[scalar-relativistic MP2] neon–tungsten neutral-atom pair in isolation, most stable electronic state found, E = 0 for the dissociated atoms (remark: not checked against measurements): potential energy of interaction with the atoms 0.3 Å apart = 4538.6 eV, potential energy of interaction with the atoms 0.35 Å apart = 3008.6 eV, potential energy of interaction with the atoms 0.4 Å apart = 2075.8 eV, potential energy of interaction with the atoms 0.45 Å apart = 1478.8 eV, potential energy of interaction with the atoms 0.5 Å apart = 1074.8 eV, potential energy of interaction with the atoms 0.6 Å apart = 583.6 eV
[r2SCAN+rVV10] amorphous phase of Al2SiO5, reaction Al-O + H2O → Al-OH + H-O of one molecule with one Al-O bond, product structure, from one representative bond of length 1.8 Å between the attacked Al (bound to 4 O) and the departing O (bound to 3 Al, at 123° and 127° to the bond) (remark: a learned potential made the glass; other bonds change too; the attacked bond doesn't fully break): net Bader charge of the aluminum atom under attack = 2.52 e, partial charge (Bader) on the leaving O = -1.56 e, q_Bader(O of the molecule) = -1.51 e, Bader effective charge of the H atom that undergoes transfer = 0.66 e
[one-shot HSE06 on r2SCAN+rVV10 orbitals and geometries] free-standing (112) slab of tetragonal (P42/nmc) ZrO2 with 8 cation layers, Miller indices referred to a 3.6 × 3.6 × 5.2 Å cell, 2 H2O adsorbed per 37 Å² surface cell on each side (remark: this method missed its lab check; it may have no barrier to the lower form; sensitive to the arrangement of H; only metastable; the k-mesh can miss a band edge): bulk-referenced ionization potential (average of the two surfaces) = 7.70 eV
[ωB97M-V//r2SCAN+rVV10] amorphous HfO2 with 6.7 OH/nm², tetrakis(tert-butoxo)hafnium adsorbed on a full inhibitor layer of acetylacetone (enol) (bound by Hacac + OH* → C5H7O2* + H2O; 3.3 per nm²), less one molecule per cell,, 1.19 nm² supercell (remark: not checked against measurements; crowded by its periodic images; one patch of a glass that a learned potential made): molecular ΔE_ads (negative for binding) = -1.06 eV
[rev-vdW-DF2] the reaction CH2CO* → CHCO* + H* on Ir(111) (remark: not checked against measurements): Δ_rE for separately adsorbed species = -0.23 eV
[scalar-relativistic r2SCAN] rubidium–hafnium neutral-atom pair in isolation, spin-polarized (unrestricted), lowest state found: ⟨S^2⟩ at 1.4 Å separation = 3.76, ⟨S^2⟩ at 1.5 Å separation = 3.76, ⟨S^2⟩ at 1.6 Å separation = 3.77, ⟨S^2⟩ at 1.8 Å separation = 3.78, ⟨S^2⟩ at 2 Å separation = 3.78, ⟨S^2⟩ at 2.2 Å separation = 3.79
[PBEsol ΔSCF on r2SCAN+rVV10 geometries] fluorine-passivated Si(100)-2×1 surface with a single F on every dimer atom, Cl atom (in CH3AlCl; bonded to Al) of reacted AlMe2Cl (split into CH3AlClF (with F from the slab, on F) and CH3 (on Si)), surface concentration Γ = 0.85 nm⁻² (remark: its lab check passed, but had no case like this; other products may be lower): Cl 2p3/2 core-electron binding energy (CEBE) from the adsorbate-free substrate's vacuum level on a scale anchored to one measured line = 204.90 eV
[r2SCAN+rVV10] adsorbed MoO2Cl2 on bare Pt(111), not dissociated, surface concentration 0.94E14 cm-2 (remark: the program warned about an electronic state; partly dissociated, with a bond stretched by over 18%): shortest adsorbate–surface Mo–Pt distance = 2.48 Å, shortest adsorbate–surface Cl–Pt distance = 2.33 Å, shortest adsorbate–surface O–Pt distance = 2.09 Å, maximum adsorption-induced Mo–Cl bond length change = 0.483 Å, maximum adsorption-induced Mo–O bond length change = 0.094 Å
[PBEsol] substitutional Mn on Si sites at the (011) twin boundary of C54-TiSi2, area per solute 1.13 nm², axis convention a < b < c (remark: not checked against measurements): minimum segregation energy over all sites, relative to a substitutional site in bulk TiSi2 (negative if bound) = -0.54 eV
[HSE06 on r2SCAN+rVV10 geometries] polar orthorhombic (Pca21) Hf0.5Zr0.5O2 with Ce on 3.12% of the cation sites, fully relaxed, one Zr16Hf15CeO64 SQS, lowest unconstrained polarization switching pathway found for 32 f.u. (remark: not checked against measurements; its saddle is one of uniform reversal): energy barrier for polarization reversal = 51.9 meV per formula unit
[CCSD(T)//PBE0-D3(BJ)] gas-phase reaction In(NMe2)3 + H2O → In(NMe2)2(OH) + HNMe2 (remark: not checked against measurements): reaction enthalpy at 298 K = -23.6 kJ mol⁻¹
[PBE0-D3(BJ)//ωB97X-D3(BJ)] BrO + O channel of gas-phase BrO2 dissociation (remark: not checked against measurements): bond dissociation energy at 0 K = 2.05 eV
[r2SCAN+rVV10] a free-standing (10-10) film of 6 cation layers cut from wurtzite (P63mc) AlN, 2×1 cell, with 2 NH3 taken up on each face per 31 Å² cell (remark: not checked against measurements): cation layer 1–2 spacing (surface layer = 1, avg. of both sides) = 2.697 Å, cation layer 2–3 spacing (surface layer = 1, avg. of both sides) = 2.688 Å, cation layer 3–4 spacing (surface layer = 1, avg. of both sides) = 2.687 Å
[r2SCAN] a-InGaZnO4 (cooling rate 3 K/ps), In atom (with a share of the trapped electrons; neighbours O at 2.13, 2.23, 2.38 and 2.46 Å; nearest metal Ga at 3.14 Å; 3.99 Å from the defect) at interstitial H (charge -1; as a hydroxyl; nearest metals Zn at 2.4 Å, Ga at 2.5 Å, In at 2.6 Å, In at 2.7 Å and Zn at 3.0 Å) (remark: not checked against measurements; a learned potential made the glass; it may ionize in a larger cell; metals trap two of the electrons, and in HSE06 such forms are almost never as stable as charge +1; includes a lasting rearrangement of the glass; without the cell's charged background, about 0.2 eV higher per unit of positive charge; with the core hole its sign may differ): initial-state contribution to the In 1s binding energy shift from the average over In atoms in the defect-free film = 0.36 eV, In 1s binding energy shift without final-state effects, relative to the same atom in the absence of the defect = -0.15 eV
[harmonic transition-state theory on r2SCAN+rVV10//rev-vdW-DF2] CH3N(C)CH3(ads) → CH3N(C)CH2(ads) + H(ads) on the W(110) surface (remark: the same calculation in rev-vdW-DF2 missed its lab check on barriers): 200 °C forward rate constant, log10(k/s⁻¹) = 6.7, 300 °C forward rate constant, log10(k/s⁻¹) = 7.7, 400 °C forward rate constant, log10(k/s⁻¹) = 8.5, log10 of the reverse rate coefficient in s⁻¹ per surface site at 300 °C, for unit coverages of the reacting species = 3.3
[r2SCAN+rVV10] free-standing (111) slab of polar orthorhombic (Pca21) Hf0.5Zr0.5O2 with 4 cation layers, c-axis polarization, alternating hafnium and zirconium planes, uncovered surfaces (remark: the same calculation in HSE06 missed its lab check; the k-mesh can miss a band edge): ionisation energy I from bulk E_v at the surface with positive bound charge = 6.55 eV, bulk-referenced ionization potential of the negatively polarized surface = 8.05 eV